Computed values

r2SCAN meta-GGA run on TiAgAu2 [P4/mmm] finished: formation energy = -0.30 eV/atom